Compound, System, Method, Remark, Result
bare ruthenium(0001), "reaction Ru(EtCp)2 → C14H17Ru* + H* (by C-H scission; Ru(EtCp)2 = bis(ethylcyclopentadienyl)ruthenium) at a full inhibitor layer of benzoic acid (bound by PhCOOH → C7H5O2* + ½ H2; 1.9 per nm²), less one molecule per cell,, 1.57 nm² cell, gas at 10 Pa", transition-state theory on rev-vdW-DF2//r2SCAN+rVV10, "not checked against measurements; an unconfirmed saddle; no path to this product was searched; the inhibitors move aside, over an unknown barrier; with estimated vibrations", base-10 logarithm of the reverse rate coefficient in s⁻¹ at 250 °C -4.5
clean amorphous HfO₂, "reaction Ru(tmm)(CO)3 → Ru(tmm)(CO)2* + CO (Ru(tmm)(CO)3 = tricarbonyl(trimethylenemethane)ruthenium), 1.19 nm² cell, gas at 10 Pa", transition-state theory on HSE06-D3(BJ)//r2SCAN+rVV10, r2SCAN+rVV10 missed its lab check on sticking probabilities; one patch of a glass that a learned potential made, base-10 logarithm of the reverse rate coefficient in s⁻¹ at 250 °C 4.2; lg of the reactive collision probability at the surface at 250 °C -7.8